Within PBEsol ΔSCF on r2SCAN+rVV10 geometries, a surface Cu atom (bonded to 8 Cu, and to C of the adsorbate; level with the adsorbate-free surface's top heavy atom; one of 4 alike) beside reacted W(CO)6 (split into C5O5W (on Cu) and CO (on Cu)) on clean Cu(100) (at a coverage of 0.99/nm²) (remark: its lab check passed, but had no case like this; other products may be lower) is found to have a core-level Cu 2p3/2 binding energy (from the Fermi level, calibrated to one measured line) of 932.89 eV and a core-level Cu 2p3/2 binding-energy shift (relative to the substrate's own line) of 0.08 eV.